Calculated properties

formula & method & nearest surface Co distance from adsorbate C [Å] & nearest surface Co distance from adsorbate N [Å] & longest C-N bond length in the adsorbate [Å] & r(C–C) within the adsorbate [Å] \\
\hline
CH3N(CH2)CHCN(CH3)CH3 adsorbed on Co(0001) & rev-vdW-DF2 & 1.94 & 1.98 & 1.48 & 1.42 \\